Simulation summary

NbW2TiC4 [Pmm2] / DFT-PBE / density of electronic states g(E) within roughly 0.2 eV on either side of the Fermi level: 0.604 states/eV per atom
Pt3S2Se4 [C2/m], -2.4% uniaxial deformation along [010] / DFT (LDA) / density of electronic states g(E) within roughly 0.2 eV on either side of the Fermi level: 0.157 states/eV per atom
AgLi3Ce2 [R-3m] / DFT-PBEsol / density of electronic states g(E) within roughly 0.2 eV on either side of the Fermi level: 2.552 states/eV per atom / spin polarisation near the Fermi level: 45.62 % / maximum spin magnetic moment on a single atom: 0.837 Bohr magnetons
rock-salt TiN [Fm-3m] / rSCAN / density of electronic states g(E) within roughly 0.2 eV on either side of the Fermi level: 0.409 states/eV per atom / average Fermi velocity: 7.275 10⁵ m/s
TiSe2, 2D sheet / DFT (LDA) / density of electronic states g(E) within roughly 0.2 eV on either side of the Fermi level: 0.321 states/eV per atom
rutile WO2 [P42/mnm] / revPBE / density of electronic states g(E) within roughly 0.2 eV on either side of the Fermi level: 0.314 states/eV per atom
LiHfZr2 [Pmm2], at 4.5 GPa / DFT-PBE / density of electronic states g(E) within roughly 0.2 eV on either side of the Fermi level: 1.135 states/eV per atom
NiCrSb [P-62m], +0.5% biaxial strain parallel to (0001) / DFT-PBEsol / density of electronic states g(E) within roughly 0.2 eV on either side of the Fermi level: 0.431 states/eV per atom / spin polarisation near the Fermi level: 7.88 % / maximum spin magnetic moment on a single atom: 3.085 Bohr magnetons / ΔE vs. the undeformed cell: 0.197 meV/atom / average in-plane stress (tensile positive): 0.622 GPa